zirconium tantalum aluminum carbide (ZrTa3Al2C2) (space group P3m1), (11-20) surface, t_film = 4.7 Å by HSE06 (remark: doubtful: it includes the strain energy of another functional's geometry) → surface formation energy 2.73 J m⁻²
RaFeTeO6 (space group P312), neutral F interstitial, 27-atom cell by LDA+U → computed ε(lowest unoccupied) − ε(highest occupied) 0.000 eV
titanium gallium carbide (Ti6Ga2C) (space group Fm-3m) by PBEsol → formation energy from the elements -0.50 eV per atom
β-V2O5, lead atom occupying a vanadium lattice site (Pb_V) (4-fold site), 1/8 substitution by r²SCAN+rVV10 → energy of substitution 7.59 eV